Calculated properties

In6Ga2As4SbP3 (Fmm2) was studied in CAM-B3LYP (remark: doubtful: it includes the strain energy of another functional's geometry), where its energy of mixing ΔE_mix (reference states: In₃GaAs₂Sb₂ and In₃GaAs₂P₂, both in space group Pmm2) equals 6.152 meV/atom.
Within DFT (PBEsol), ordered In₀.₇₅Ga₀.₂₅As₀.₅Sb₀.₂₅P₀.₂₅ (C2) is found to have an energy of mixing ΔE_mix (reference states: In₃GaAs₂Sb₂ and In₃GaAs₂P₂, both in space group Pmm2) of 5.811 meV/atom.